{"compound": "RbNaO", "space_group": "P4/nmm", "system": "(1 0 0) slab, 4.0 Å film", "method": "PBEsol", "ionization energy [eV]": 2.03}
{"compound": "PtNi2", "space_group": "Cmcm", "method": "PBEsol", "ΔE_f [eV/atom]": -0.07}